First-principles data

Calculations on hcp K in P63/mmc with DFT-r2SCAN (remark: doubtful: the k-mesh, or the interpolation on it, may be too coarse) yield a DOS within ~0.2 eV of E$_F$ of 0.693 states/eV per atom and a mean magnitude of the group velocity on the Fermi surface of 8.565 10⁵ m/s. Calculations on ordered Si$_{0.5}$Ge$_{0.5}$ in P2/c, monoclinic with optB88-vdW yield a DOS within ~0.2 eV of E$_F$ of 0.394 states/eV per atom. Calculations on TiMoPt$_2$Ni$_2$ in C2/m, monoclinic (+2% biaxial strain parallel to (001), zero out-of-plane strain) with DFT-PBEsol yield a DOS within ~0.2 eV of E$_F$ of 0.815 states/eV per atom. With DFT-PBE, we obtain for fluorite-type CoSi2 in Fm-3m a DOS within ~0.2 eV of E$_F$ of 0.349 states/eV per atom and a mean magnitude of the group velocity on the Fermi surface of 7.421 10⁵ m/s. Measurements on FePd (CuAu type, P4/mmm) find an ordered moment of 2.9 μB (for Fe, ordered state). With DFT-PBE, we obtain for iron palladium in R$\bar{3}$m, rhombohedral a DOS within ~0.2 eV of E$_F$ of 0.920 states/eV per atom, a mean magnitude of the group velocity on the Fermi surface of 3.680 10⁵ m/s, a spin polarization P close to the Fermi level of -69.94 % and a highest spin magnetic moment among all atomic sites of 2.932 Bohr magnetons. Calculations on LiAu$_6$Cd in P4/mmm, tetragonal with LAK yield a DOS within ~0.2 eV of E$_F$ of 0.280 states/eV per atom. With DFT-PBEsol, we obtain for SrPd2As2 in I4/mmm a DOS within ~0.2 eV of E$_F$ of 0.405 states/eV per atom. With DFT-PBE, we obtain for InAuSb$_2$ in P3m1, trigonal (same cell size and shape as InGaSb$_2$) a DOS within ~0.2 eV of E$_F$ of 0.868 states/eV per atom, an elastic stiffness constant C$_{11}$ of 42.19 GPa, an elastic stiffness constant C$_{12}$ of 36.76 GPa, an elastic stiffness constant C$_{13}$ of 49.22 GPa, an elastic stiffness constant C$_{33}$ of 45.04 GPa and an elastic stiffness constant C$_{44}$ of 0.63 GPa. Calculations on Ir$_4$ZrGa$_3$ in Im$\bar{3}$m, cubic (same cell size and shape as Ir$_4$AlGa$_3$) with DFT-PBEsol yield a DOS within ~0.2 eV of E$_F$ of 0.572 states/eV per atom. In experiments on CoFe (ordered CsCl type, Pm-3m), the ordered moment is 3.05 μB (for Fe, approximate). With DFT-PBE, we obtain for CoFe in Cmmm, orthorhombic a DOS within ~0.2 eV of E$_F$ of 0.856 states/eV per atom, a spin polarization P close to the Fermi level of -65.42 %, a highest spin magnetic moment among all atomic sites of 2.589 Bohr magnetons and an energy relative to the R$\bar{3}$m phase of -80.11 meV per atom. Calculations on a sheet of Ti2S3Se with DFT-PBE (remark: doubtful) yield a DOS within ~0.2 eV of E$_F$ of 0.155 states/eV per atom. Calculations on NaLaRu$_2$O$_6$ in P4/mmm, tetragonal with DFT-PBEsol yield a DOS within ~0.2 eV of E$_F$ of 0.679 states/eV per atom, a spin polarization P close to the Fermi level of 7.51 % and a highest spin magnetic moment among all atomic sites of 0.217 Bohr magnetons. Calculations on NiCu in P$\bar{6}$m2, hexagonal with DFT-PBE (remark: doubtful) yield a DOS within ~0.2 eV of E$_F$ of 0.865 states/eV per atom, a spin polarization P close to the Fermi level of -25.34 % and a highest spin magnetic moment among all atomic sites of 0.185 Bohr magnetons. With DFT (LDA), we obtain for ZrMoC$_2$ in R$\bar{3}$m, rhombohedral (at 9 GPa) a DOS within ~0.2 eV of E$_F$ of 0.300 states/eV per atom and a mean magnitude of the group velocity on the Fermi surface of 5.358 10⁵ m/s. Calculations on Co$_2$PdNi$_2$ in R$\bar{3}$m, rhombohedral (+1% equibiaxial strain in (0001)) with DFT-PBEsol yield a DOS within ~0.2 eV of E$_F$ of 1.270 states/eV per atom, a spin polarization P close to the Fermi level of -73.70 %, a highest spin magnetic moment among all atomic sites of 1.777 Bohr magnetons, an E$_{strain}$ of 3.052 meV per atom and an average in-plane normal stress (+ tensile, − compressive) of 4.273 GPa. With optB88-vdW, we obtain for KLaHfNbO$_6$ in F$\bar{4}$3m, cubic (at 2.5 GPa) a DOS within ~0.2 eV of E$_F$ of 0.226 states/eV per atom.